Simulation summary

formula, space group, case, functional, remark, "equilibrium E_a for P-vacancy-assisted diffusion from the ground-state site, Mo-rich [eV]", "Q (V_P mechanism, equilibrium, P-rich, from the most stable site) [eV]"
MoP, "P-6m2, #187", "indium impurity atoms dissolved, chemical potentials bounded by the elemental phases or spontaneous vacancy formation, competing compounds not considered", PBEsol on r2SCAN geometries, the same calculation in r2SCAN missed its lab check, 3.57, 5.96